Calculated properties

Compound & Space group & Method & Volume [Å³ per atom] \\
\hline
Sr2AlGeP & P21/m & PET-OMAD-S (machine-learned potential) & 27.7 \\
Sr2SbAsO6 & C2/m & HSE06 hybrid DFT & 13.2 \\
HfZr3Pt4Ga2Bi2 & C2 & HSE06 hybrid DFT & 21.1 \\
Y3CuAg2Al3 & P-62m & r2SCAN meta-GGA & 20.5 \\
Pd2Au8Al & C2/m & PET-MAD-S 1.6 (machine-learned potential) & 16.9 \\
Ba2Sr2PBr5 & Immm & MACE-MPA-0+D3(BJ) (machine-learned potential) & 35.0 \\
Hg3AsPCl2 & P1 & HSE06+D3 & 28.7 \\
MgAg3Ga3 & R-3 & r2SCAN meta-GGA & 19.1 \\
Zr2CoNi2PdGe3 & Amm2 & HSE06 hybrid DFT & 14.6 \\
Ag4Cu3 & C2/m & DFT (PBEsol) & 14.4 \\
RuPd2O6 & P-31m & optB88-vdW & 11.6 \\
Ir4As4Te3Se & R3 & vdW-DF2 & 22.1 \\